[r²SCAN+rVV10 with HSE06 band edges] monoclinic InAl₂As₃ (Cc), As antisite on the Al site, Wyckoff position 4a (0.0, 0.42, 1): (+2/+1) CTL above the VBM = 0.60 eV, (+2/+1) CTL below the CBM = 1.44 eV, (+1/0) CTL above the VBM = 1.04 eV, (+1/0) CTL below the CBM = 0.99 eV, (0/-1) CTL above the VBM = 1.93 eV, (0/-1) CTL below the CBM = 0.10 eV